First-principles data

ScCuOS in R$\bar{3}$m, rhombohedral, (11$\bar{2}$0) surface plane, film 9.0 angstroms in thickness | DFT (LDA) | ionization energy 5.11 eV
ordered Hf$_{0.5}$Zr$_{0.5}$S$_{1.5}$Se$_{0.5}$ in C2/m, monoclinic, 2D sheet, 2-layer | WC | ionization energy 6.05 eV
SnAt$_{2}$, 2D sheet | DFT-PBEsol | ionization energy 5.36 eV
Cd3Se2Te in Cc, (010) surface, 3.8 Å film | DFT-HSE06 | ionization energy 6.01 eV
Zn$_{2}$WO$_{4}$ in C2/c, monoclinic, (001) surface plane, film 10.8 angstroms in thickness | DFT-r2SCAN (remark: doubtful: the cells may differ in a second way, such as a distortion that only some of them made, so their differences needn't come from the stated change) | ionization energy 5.24 eV
alpha-Ga2O3 in R-3c, (11-20) surface, 10.0 Å film | DFT-PBEsol | ionization energy 7.18 eV
In5AsSb4 in Cm, (010) surface, 9.1 Å film | DFT (LDA) | ionization energy 4.72 eV
Mg$_{2}$NiO$_{3}$ in P$\bar{3}$m1, trigonal, (11$\bar{2}$0) surface plane, film 6.0 angstroms in thickness | DFT-r2SCAN | ionization energy 4.29 eV
In$_{2}$GaP$_{2}$Sb in Cm, monoclinic, (010) surface plane, film 4.2 angstroms in thickness | DFT-HSE06 | ionization energy 5.58 eV
K$_{2}$S$_{2}$O$_{5}$ in P2$_{1}$/m, monoclinic, (010) surface plane, film 6.1 angstroms in thickness | vdW-DF2 | ionization energy 6.05 eV
ordered Mg$_{0.25}$Cd$_{0.25}$Hg$_{0.5}$Te in R3m, rhombohedral, (11$\bar{2}$0) surface plane, film 4.6 angstroms in thickness | WC | ionization energy 5.30 eV
Cs$_{2}$MgCl$_{4}$ in I4/mmm, tetragonal, (100) surface plane, film 10.1 angstroms in thickness | N12-SX | ionization energy 6.41 eV
CaAuBiSe3 in P21/m, (010) surface, 8.1 Å film | DFT-r2SCAN | ionization energy 5.17 eV
Hf$_{3}$S$_{2}$SeTe$_{3}$ in P31m, trigonal, 2D sheet, 1 monolayer | optB88-vdW (remark: doubtful) | ionization energy 4.91 eV
KCd$_{2}$F$_{5}$ in Immm, orthorhombic, (100) surface plane, film 7.0 angstroms in thickness | HISS | ionization energy 9.03 eV
GdZnPO in R-3m, (11-20) surface, 7.8 Å film | DFT-PBEsol | ionization energy 4.14 eV
ordered In$_{0.5}$Ga$_{0.5}$S$_{0.75}$Se$_{0.25}$, 2D sheet | DFT-PBEsol (remark: doubtful) | ionization energy 6.27 eV
GdPdSb in P6$_{3}$mc, hexagonal, (10$\bar{1}$0) surface plane, film 7.9 angstroms in thickness | DFT-r2SCAN | ionization energy 4.42 eV
radium oxide, film with its surfaces parallel to the (11$\bar{2}$0) planes, ~12 Å thick | DFT-r2SCAN | ionization energy 2.02 eV
Cd$_{3}$O$_{2}$Cl$_{2}$ in P2$_{1}$/c, monoclinic, (001) surface plane, film 8.9 angstroms in thickness | DFT (LDA) | ionization energy 6.57 eV
wolframite-type InVO4 in P2/c, (001) surface, 9.8 Å film | DFT-PBEsol | ionization energy 6.78 eV
ordered Mg$_{0.5}$Zn$_{0.5}$O in P$\bar{4}$m2, tetragonal, (100) surface plane, film 4.9 angstroms in thickness | DFT-r2SCAN | ionization energy 5.72 eV
trigonal bismuth trifluoride, (0001) surface plane, film 3.6 angstroms in thickness | DFT-HSE06 | ionization energy 9.17 eV
Rb$_{2}$Te$_{5}$ in C2/m, monoclinic, (110) surface plane, film 6.7 angstroms in thickness | DFT-r2SCAN | ionization energy 3.98 eV